hybrid DFT (HSE06) gives the (100) facet of triclinic Al1 Sb1 Te3 [P-1, no. 2] (film thickness 8.1 Å) an electron affinity (EA) of 3.9 eV.
DFT (r2SCAN) gives the (010) surface of BaLaAgS3 [P21/m] (4.2 Å film) an electron affinity (EA) of 1.8 eV.
DFT (PBEsol) gives Te substituting for Se (site 1 of 7) in a sheet of In2Ga6Se7S (1 in 14) an electron affinity (EA) of 4.0 eV.
r²SCAN+D3(BJ)-ATM gives the (100) facet of orthorhombic Ag2 S3 [Fdd2, no. 43] (film thickness 12.0 Å) an electron affinity (EA) of 4.4 eV.
DFT (r2SCAN) gives the (11-20) facet of trigonal Al2 In2 N1 P3 [P3m1, no. 156] (film thickness 7.7 Å) an electron affinity (EA) of 4.2 eV.
hybrid DFT (HSE06) predicts that the (100) facet of perovskite MnTiO3 (film thickness 10.6 Å) (remark: not the ground state) has an electron affinity (EA) of 2.9 eV.
DFT (r2SCAN) predicts that the (110) facet of cubic Ca1 Na1 P1 [F-43m, no. 216] (film thickness 14.2 Å) has an electron affinity (EA) of 2.2 eV.
DFT (LDA) gives the (10-10) facet of hexagonal Cd3 S1 Se2 [P63mc, no. 186] (film thickness 11.0 Å) an electron affinity (EA) of 4.8 eV.